Computed values

## Hf3N [R-3c]
r²SCAN+rVV10 results
density: 13.28 g/cm^3
E_hull (compound itself excluded from the hull): 22 meV/atom
energy of cohesion: 7.28 eV per atom
DOS at the Fermi level: 0.65 per eV per atom